{"formula": "Pb3BaSe4", "sg": "Cmmm, #65", "xc": "PET-MAD-S 1.6 (machine-learned potential)", "minimum optical phonon frequency ω_min at the Γ point (imaginary modes negative) [cm-1]": -42.41}
{"formula": "Al2ZnCu4Ti", "sg": "P4/mmm, #123", "xc": "PBEsol", "minimum optical phonon frequency ω_min at the Γ point (imaginary modes negative) [cm-1]": 96.37, "phonon-limited basal-plane resistivity at room temperature [μΩ cm]": 15.56, "c-axis ρ_e-ph at room temperature [μΩ cm]": 19.34, "dimensionless electron–phonon coupling λ_el-ph": 0.291, "electronic mean free path at room temperature [nm]": 8.116}
{"formula": "Sn2Si3C3", "sg": "Pm, #6", "xc": "HSE06", "minimum optical phonon frequency ω_min at the Γ point (imaginary modes negative) [cm-1]": 87.49}
{"formula": "ScTeSe", "sg": "Cm", "xc": "PBEsol", "minimum optical phonon frequency ω_min at the Γ point (imaginary modes negative) [cm-1]": 72.81}
{"formula": "CaCs2H2F2", "sg": "I4/mmm, #139", "case": "at 4 GPa", "xc": "PBEsol", "minimum optical phonon frequency ω_min at the Γ point (imaginary modes negative) [cm-1]": 57.25, "relative permittivity ε_r (electronic contribution, averaged over directions)": 3.098, "directionally averaged long-wavelength refractive index": 1.760, "double refraction (n_e − n_o)": -0.019}
{"formula": "Ga3CuAgLa", "sg": "P-6m2, #187", "xc": "PBEsol", "minimum optical phonon frequency ω_min at the Γ point (imaginary modes negative) [cm-1]": 54.41, "phonon-limited basal-plane resistivity at room temperature [μΩ cm]": 20.86, "c-axis ρ_e-ph at room temperature [μΩ cm]": 18.26, "dimensionless electron–phonon coupling λ_el-ph": 0.442, "electronic mean free path at room temperature [nm]": 7.937}
{"formula": "BaLi2SiO4", "sg": "I-42m, #121", "xc": "rigid-ion Morse (force field)", "minimum optical phonon frequency ω_min at the Γ point (imaginary modes negative) [cm-1]": 139.0}
{"formula": "CoFeNbSi", "sg": "F-43m, #216", "xc": "r²SCAN", "minimum optical phonon frequency ω_min at the Γ point (imaginary modes negative) [cm-1]": 216.8}